Cs2PdI6 in Fm-3m, gap: HSE06, wavelength: 589, thickness: 500 / an independent-particle absorption spectrum (r²SCAN, shifted to HSE06's gap) / calculated offset of the absorption edge above Eg: 0.60 eV / polarization-dependent absorption edge shift: 0.00 eV / α(589 nm): 45.80 per μm / maximum theoretical power conversion efficiency (PCE) of a solar absorber layer 500 nm thick: 14.1 %
B-type Dy2O3, gap: HSE06, wavelength: 589, thickness: 500 / an independent-particle absorption spectrum (PBE, shifted to HSE06's gap) (remark: 4f levels left out) / calculated offset of the absorption edge above Eg: 0.24 eV / polarization-dependent absorption edge shift: 0.26 eV / α(589 nm): 0.00 per μm / maximum theoretical power conversion efficiency (PCE) of a solar absorber layer 500 nm thick: 0.0 % / refractive index at 589 nm: 2.04 / refractive-index anisotropy at 589 nm: 0.042 [measured: refractive index = 2.035 (B, at 589 nm)]
Cs2InAsCl6 in Fm-3m, gap: HSE06, wavelength: 589, thickness: 500 / an independent-particle absorption spectrum (r²SCAN+rVV10, shifted to HSE06's gap) / calculated offset of the absorption edge above Eg: 0.04 eV / polarization-dependent absorption edge shift: 0.00 eV
Ba2PBr in R-3m, gap: G0W0, wavelength: 450, thickness: 500 / an independent-particle absorption spectrum (r²SCAN+rVV10, shifted to G0W0's gap) / calculated offset of the absorption edge above Eg: 0.01 eV / refractive index at 450 nm: 2.61 / refractive-index anisotropy at 450 nm: 0.005